compound & symmetry & case & theory & result & experiment \\
\hline
RbHgBr & P4/nmm, #129 & - & HSE & E$_{form}$ -1.13 eV/atom & - \\
Mg2ScTaN4 & I-4m2 & - & r²SCAN & mean atomic volume 10.6 Å³ per atom & - \\
Sc$_{6}$Nb$_{2}$C$_{5}$ & R$\bar{3}$m, #166 & - & DFT-LDA & net magnetization 0.00 Bohr magnetons per atom & - \\
LiBaPO$_{4}$ & P31c, #159 & - & evGW0 from r2SCAN & minimum direct band gap (evGW0) 7.95 eV & - \\
WB$_{2}$Se$_{3}$S & P3m1, #156 & carriers: holes & PBEsol, with HSE06's band energies & percentage of hole resistivity due to acoustic phonon scattering (rounded to the nearest 5%) 25 %; HSE06 valence-band density-of-states mass 0.94 m_e & - \\
KGeI$_{3}$ & Pna2$_{1}$, #33 & - & r2SCAN+rVV10 & D$_{calc}$ 4.22 g/cm3; formation energy with respect to competing phases 9 meV/atom; crystal binding energy relative to isolated atoms 2.73 eV/atom & - \\
ferroelectric LiNbO3 & R3c & - & HSE & static dielectric constant κ 35.2 & static permittivity = 28 (single crystal, along polar axis) \\
YBr$_{4}$O(ClO$_{2}$) & Pc, #7 & - & r2SCAN+rVV10 & theoretical energy band gap 2.06 eV & - \\
Li$_{2}$(BF$_{4}$)F & I4$_{1}$/amd, #141 & - & r²SCAN & ⁷Li NQR frequency 0.139 MHz; quadrupole coupling constant C$_{Q}$ of ⁷Li 0.269 MHz & - \\
K2Ca(CO3)2 & R-3m & - & r²SCAN & theoretical energy band gap 5.14 eV & - \\
Mg$_{2}$AgH & I$\bar{4}$m2, #119 & - & r²SCAN & E$_{form}$ -0.06 eV/atom & - \\
BaMoCoAs$_{2}$ & I$\bar{4}$m2, #119 & - & r²SCAN & net magnetization 0.00 Bohr magnetons per atom & - \\